Calculated properties

crystal; case; theory; remark; result
a free-standing (010) film of 2 cation layers cut from polar orthorhombic (Pca21) HfO2; polar axis c, in-plane lattice relaxed, with areas as cut, bare; r2SCAN+rVV10; "not checked against measurements; the film left that phase as it relaxed, and what it became depends on the search; the k-mesh can miss a band edge"; "ionisation energy (mean of both faces) 8.76 eV; electron affinity (mean of both faces) 3.15 eV; theoretical band gap (counting any surface states) 5.61 eV"
unsupported 6-cation-layer (100) slab cleaved from ferroelectric o-ZrO2 (Pca21); polar axis c, 1×2 cell, bare, doped with 1 N for O and 1 F for O per 51 Å² cell, dopants in the outermost cation layer; one-shot HSE06 on r2SCAN+rVV10 orbitals and geometries; "not checked against measurements; the k-mesh can miss a band edge"; "ionisation energy (face near the dopants) 7.65 eV; ionisation energy (far face) 8.05 eV; electron affinity (face near the dopants) 2.89 eV; electron affinity (far face) 3.29 eV; theoretical band gap (counting any surface states) 4.76 eV"
unsupported 6-cation-layer (001) slab cleaved from ferroelectric o-Hf0.5Zr0.5O2 (Pca21); polar axis c, Hf and Zr in alternate planes, 1×2 cell, with 2 × (OH⁻ added on the positive face and H⁺ added on the negative face), doped with 1 Ta for Hf and 1 N for O per 53 Å² cell, dopants in the outermost cation layer at the polarization's negative face; one-shot HSE06 on r2SCAN+rVV10 orbitals and geometries; "not checked against measurements; sensitive to the arrangement of H; the k-mesh can miss a band edge"; "ionisation energy (polarization's positive face) 7.59 eV; ionisation energy (polarization's negative face) 7.66 eV; electron affinity (polarization's positive face) 2.19 eV; electron affinity (polarization's negative face) 2.27 eV; theoretical band gap (counting any surface states) 5.39 eV"
M-phase (P21/c) Hf0.5Zr0.5O2 (100) film with 6 layers of metal ions and vacuum on both sides; Hf and Zr in alternate planes, with 1 × (O replaced by 2 F) on each face per 27 Å² cell; HSE06 on r2SCAN+rVV10 geometries; "not checked against measurements; the k-mesh can miss a band edge"; "ionisation energy (mean of both faces) 9.89 eV; electron affinity (mean of both faces) 4.38 eV"